Computed values

When the reaction N-H* + Ru(EtCp)(dmpd) → N-Ru(EtCp)* + Hdmpd (Ru(EtCp)(dmpd) = (2,4-dimethylpentadienyl)(ethylcyclopentadienyl)ruthenium) at a full inhibitor layer of acetylacetone (enol) (bound by Hacac + NH2* → C5H7O2* + NH3; 3.4 per nm²) on amorphous Si3N4 with 4.3 NH2 and 4.3 NH per nm² (1.16 nm² cell) is calculated with rev-vdW-DF2//r2SCAN+rVV10 (remark: not checked against measurements; from a constrained structure, not a true saddle; its edge-sharing tetrahedra may be unusually reactive; one patch of a glass that a learned potential made; other bonds change too; the slab has a lower form), the apparent activation energy relative to the separated reactants is 5.41 eV, the activation energy from the adsorbed state is 6.06 eV and the ΔE$_{TS}$, inhibited minus uninhibited surface, each at its best site is 5.00 eV. When the reaction O-[C4H12NSi]* + HfCl4 → O-HfCl3* + [C4H12NSi]Cl at a full inhibitor layer of bis(dimethylamino)dimethylsilane (bound by SiMe2(NMe2)2 + H* → SiC4H12N* + C2H7N; 1.7 per nm²) on a-HfO$_2$ (6.7 OH/nm²) (1.19 nm² cell) is calculated with optB88-vdW//r2SCAN+rVV10 (remark: not checked against measurements; an unconfirmed saddle; one patch of a glass that a learned potential made), the apparent activation energy relative to the separated reactants is 0.78 eV and the activation energy from the adsorbed state is 2.91 eV. We ran HSE06-D3(BJ)//r2SCAN+rVV10 on the reaction O-H* + HfCl4 → O-HfCl3* + HCl at a full inhibitor layer of aniline (bound by aniline → C6H6N* + H*; 1.4 per nm²) on dried amorphous SiO$_2$ surface exposing strained Si sites (free OH density 1.4 nm⁻²) (1.45 nm² cell) (remark: not checked against measurements; one patch of a glass that a learned potential made; the slab has a lower form) and found that its apparent activation energy relative to the separated reactants is -0.66 eV, its activation energy from the adsorbed state is 0.65 eV, its ΔE$_{TS}$, inhibited minus uninhibited surface, each at its best site is -0.25 eV, its reaction energy from the separated reactants to the adsorbed products is -1.15 eV and its energy of the separated products relative to the separated reactants is -0.67 eV. When the reaction O-H* + MoCl5 → O-MoCl4* + HCl at a full inhibitor layer of isopropanol (bound by iPrOH + OH* → C3H7O* + H2O; 3.6 per nm²), less one molecule per cell, on a-Al$_2$O$_3$ (7.2 OH/nm²) (1.11 nm² cell) is calculated with optB88-vdW//r2SCAN+rVV10 (remark: not checked against measurements; one patch of a glass that a learned potential made; the slab has a lower form), the apparent activation energy relative to the separated reactants is -0.37 eV, the activation energy from the adsorbed state is 0.74 eV, the ΔE$_{TS}$, inhibited minus uninhibited surface, each at its best site is 0.86 eV, the reaction energy from the separated reactants to the adsorbed products is -1.06 eV and the energy of the separated products relative to the separated reactants is -0.85 eV. When the reaction AsH3(g) → AsH2* + H* (dissociative adsorption; AsH2 goes to the Ge atom and H to the Si atom) at the two atoms of one dimer (bare Si and bare Ge) on clean Si$_{0.5}$Ge$_{0.5}$(001)-(2×1) surface, pseudomorphically strained to Si (−2.0% strain) (2.36 nm² cell) is calculated with rev-vdW-DF2//r2SCAN+rVV10 (remark: r2SCAN+rVV10 missed its lab check on barriers; a higher saddle may lie on the way; one random arrangement of the alloy), the TS energy vs. separated reactants is 0.20 eV and the barrier for the reverse reaction is 2.10 eV. When the reaction Mo(PhEt)2 → C16H19Mo* + H* (by C-H scission, on the surface's metal atoms; Mo(PhEt)2 = bis(ethylbenzene)molybdenum) at a full inhibitor layer of pyridine (bound by pyridine → C5H4N* + ½ H2; 4.5 per nm²), less one molecule per cell, on bare TiN(100) (1.78 nm² cell) is calculated with optB88-vdW//r2SCAN+rVV10 (remark: not checked against measurements; a structure isn't fully relaxed; an unconfirmed saddle), the apparent activation energy relative to the separated reactants is 1.29 eV and the ΔE$_{TS}$, inhibited minus uninhibited surface, each at its best site is 1.40 eV. We ran optB88-vdW//r2SCAN+rVV10 on the reaction Hf(NMe2)4 → C8H23HfN4* + H* (by C-H scission; Hf(NMe2)4 = tetrakis(dimethylamido)hafnium) at a full inhibitor layer of ethanol (bound by EtOH → C2H5O* + ½ H2; 5.9 per nm²), less one molecule per cell, on pristine Mo(110) (1.54 nm² cell) (remark: not checked against measurements; the reference layer relaxed to a lower form) and found that its apparent activation energy relative to the separated reactants is 0.57 eV, its activation energy from the adsorbed state is 1.41 eV, its ΔE$_{TS}$, inhibited minus uninhibited surface, each at its best site is 3.34 eV and its reaction energy from the separated reactants to the adsorbed products is -0.43 eV. When the reaction Ru(EtCp)(NC4H4) → C11H12NRu* + H* (by C-H scission; Ru(EtCp)(NC4H4) = (ethylcyclopentadienyl)(pyrrolyl)ruthenium) on pristine W(110) (1.13 nm² cell) is calculated with RPBE//r2SCAN+rVV10 (remark: r2SCAN+rVV10 missed its lab check on barriers), the apparent activation energy relative to the separated reactants is -1.29 eV. We ran rev-vdW-DF2//r2SCAN+rVV10 on the reaction MoCl5 → MoCl4* + Cl* at a full inhibitor layer of ethanol (bound by EtOH → C2H5O* + ½ H2; 5.7 per nm²), less one molecule per cell, on pristine Ru(0001) (1.57 nm² cell) (remark: not checked against measurements; an unconfirmed saddle; the inhibitors move aside, over an unknown barrier) and found that its apparent activation energy relative to the separated reactants is -3.59 eV, its activation energy from the adsorbed state is 0.56 eV and its ΔE$_{TS}$, inhibited minus uninhibited surface, each at its best site is 1.49 eV. When the reaction O-H* + HfCl4 → O-HfCl3* + HCl at a full inhibitor layer of butanal (bound by butanal + H* → C4H9O*; 3.0 per nm²) on hydroxylated monoclinic ZrO$_2$ ($\bar{1}$11) surface with a bridging OH density of 4.5 nm⁻² (1.33 nm² cell) is calculated with rev-vdW-DF2//r2SCAN+rVV10 (remark: not checked against measurements; a lower path may exist; from a constrained structure, not a true saddle; the top may be a constrained point on the way into the layer), the apparent activation energy relative to the separated reactants is 0.14 eV and the ΔE$_{TS}$, inhibited minus uninhibited surface, each at its best site is 2.10 eV. We ran r2SCAN+rVV10 on the reaction [C4H9S]* + Hf(NMe2)4 → NMe2* + [C4H9S]Hf(NMe2)3 (Hf(NMe2)4 = tetrakis(dimethylamido)hafnium) at a full inhibitor layer of butanethiol (bound by BuSH → C4H9S* + ½ H2; 5.6 per nm²) on pristine Cu(110) (1.08 nm² cell) (remark: not checked against measurements; a structure isn't fully relaxed; a surface atom is drawn up, over an unknown barrier; an inhibitor lifts off the surface, over an unknown barrier; includes a rearrangement of the surface; the top may be a constrained point on the way into the layer) and found that its apparent activation energy relative to the separated reactants is 2.05 eV. We ran PBE0-D3(BJ) on r2SCAN+rVV10 geometries on the reaction B-N + H2O → B-OH + H-N of one molecule with one B-N bond in SiBCN glass (H atomic fraction 8%, model stoichiometry Si$_{28}$B$_{24}$N$_{54}$C$_8$H$_{10}$) (at one 1.43 Å bond picked as typical, with the attacked B bonded to 3 N, and the leaving N to 3 B at angles of 111° and 123° to the bond) (remark: barely checked against measurements; the glass is a bond-switching model; this glass's gap and easiest reactions may be those of defects; probably about 0.2 eV too low, to judge by coupled cluster on molecules; the attacked bond doesn't fully break) and found that its saddle-point energy (isolated molecule + pristine glass taken as zero) is 0.96 eV and its barrier height from the molecule's lowest-energy configuration adjacent to the bond is 1.60 eV. We ran r2SCAN on r2SCAN+rVV10 geometries on the reaction Si-CH3 + H2 → Si-H + CH4 of one molecule with one Si-CH3 bond in amorphous SiCN:H with a hydrogen content of 39 at.% (simulation cell Si$_{36}$N$_{22}$C$_{28}$H$_{54}$) (mean over 3 typical bonds) (remark: barely checked against measurements; the glass is a bond-switching model; probably about 0.2 eV too low, to judge by coupled cluster on molecules) and found that its saddle-point energy (isolated molecule + pristine glass taken as zero) is 2.90 eV and its barrier height from the molecule's lowest-energy configuration adjacent to the bond is 2.93 eV.